DFT results

compound & symmetry & case & method & remark & indium-115 isotropic HFC constant [MHz] & anisotropic ¹¹⁵In hyperfine interaction constant b (A∥ = a + 2b) [MHz] \\
\hline
bixbyite In$_2$O$_3$ & Ia$\bar{3}$ & Ga–N complex (GaIn–NO), charge +2, spin 1/2, on the In site with 6 O at a mean 2.19 Å, about C1 symmetry, nucleus: In with 5 O at 2.16 to 2.18 Å and 1 N at 2.54 Å, 2.54 Å from the atom with the most spin & HSE06 & the isotropic part lacks core polarization & -59.8 & -1.51 \\